First-principles data

[PBE0-D3(BJ)/SMD//B3LYP-D4] neutral hydrolysis in water of the Si–C linkage in SiF3–C6H5 (cluster model of a low-k film as made or after plasma exposure), neat H₂O, associative path, 3 added explicit H₂O (remark: this method missed its lab check): Gibbs energy barrier at 25 °C (largest rise from the reactants or any minimum reached first) = 116.1 kJ/mol, log10 of the Eyring rate per bond in s⁻¹ (25 °C, in pure water) = -7.5
[HSE06 ΔSCF on r2SCAN geometries] AlN (aluminum nitride), Ga-Ge pair (Ga_Al–Ge_Al), charge +1, atom: Ge with 4 N at 1.87 to 1.88 Å, part of the defect (remark: such values missed their lab check): core-level Ge 2p binding-energy shift (relative to Ge on Al's site at charge +1) = -0.03 eV
[r2SCAN+rVV10] Au(100) surface carrying 17.8 adsorbed hydrogen atoms per nm², with no termination before adsorption, reaction H(g) → H(surface), surface area of 1.34 nm² per cell (remark: this method missed its lab check; a rebuilt layer, which a real surface needn't reach): mean reaction energy (from zero up to this coverage) = -2.16 eV
[HSE06 hybrid DFT] tetragonal strontium titanate (I4/mcm), Ti-site Re (Re_Ti), charge +2, spin 1/2, about C1 symmetry, nucleus: Ti with 6 O at 1.89 to 2.01 Å, 3.95 Å from the atom with the most spin (remark: hardly checked against measurements for such a metal; some of the distortion may be the host's own): principal ⁴⁷Ti hyperfine value (smallest in size) = 0.96 MHz, principal ⁴⁷Ti hyperfine value (middle in size) = 1.02 MHz, principal ⁴⁷Ti hyperfine value (largest in size) = 1.53 MHz, core-polarization part of the isotropic ⁴⁷Ti hyperfine coupling = 0.56 MHz
[r2SCAN meta-GGA] oxygen vacancy with incorporated nitrogen near the interface between amorphous La2O3 and the amorphous SiO2 beneath it, distance from interface 1 into the amorphous La2O3: 0.5 Å (remark: one site in one model; shallow levels aren't counted; includes a wider rearrangement of the stack): stable charge with the Fermi level at the VBM of amorphous La2O3 = 2 e, stable charge with the Fermi level at the CBM of amorphous La2O3 = -1 e
[r2SCAN + T-matrix] cubic BN (boron nitride) (F-43m), B-site La (La_B), q = +2 (remark: not checked against measurements; the defect's scattering is probably a little low; a charged defect's resonance can depend on the cell's size): lowest resonant phonon-scattering frequency (sharp or broad, from the scattering phase shifts) = 4.7 THz
[binary-encounter-Bethe (BEB) theory on G0W0 levels//ωB97X-D3(BJ)] gaseous SrH2, name: strontium dihydride (remark: this method missed its lab check): peak total electron-impact ionization cross section = 7.29 Å²
[binary-encounter-Bethe (BEB) theory on Hartree-Fock orbitals with an ωB97M-V threshold] gaseous Ni(allyl)2, name: bis(allyl)nickel (remark: not checked against measurements): total electron-impact ionization cross section at 8 eV = 0.0562 Å², total electron-impact ionization cross section at 10 eV = 0.634 Å², total electron-impact ionization cross section at 12 eV = 1.47 Å²